First-principles data

* orthorhombic Rh-Cu-Al compound RhCu2Al4 (space group #65), ε_biax = +2% in the (001) plane: HSE06 calculated energy band gap 0.00 eV
* La3Ni2O6 (space group I4/mmm): GGA-PBEsol (remark: doubtful: two programs disagree under PBEsol) density of states N(E) averaged over approximately EF ± 0.4 eV 0.508 states/eV per atom
* cubic zinc rhodium telluride (ZnRhTe) (space group #216): SevenNet-l3i5 (machine-learned potential) lowest zone-center optical phonon frequency (negative if imaginary) 123.0 cm^-1
* tetragonal Mg-Ta-Ag compound Mg4TaAg5 (space group #123): LAK R(589 nm) 51.89 %, real part of the complex refractive index at 589 nm 2.712, imaginary part of the refractive index at 589 nm 2.962, real part of the complex refractive index at 193 nm 0.957, imaginary part of the refractive index at 193 nm 1.389
* hexagonal Sr-Cd-Al compound SrCd3Al2 (space group #191), in the SrAg3Al2 lattice: HSE06 second-order elastic constant C33 169.4 GPa, second-order elastic constant C44 35.14 GPa, polycrystalline Poisson's ratio ν (Hill average) 0.288, vL (polycrystal) 4.639 km/s, vt (polycrystal) 2.533 km/s, Debye characteristic temperature from elastic data 304.7 K
* Hg6TeS3Se2, free-standing 2D crystal: GGA-PBEsol (remark: doubtful) IP 5.17 eV
* tetragonal Sc-Ti-Ir compound ScTiIr2 (space group #123): r2SCAN-L (remark: doubtful: it includes the strain energy of another functional's geometry) formation energy from the elements -0.98 eV per atom
* cubic Li-Cd-In compound Li2CdIn (space group #216): PET-OMAD-S (machine-learned potential) incompressibility 41 GPa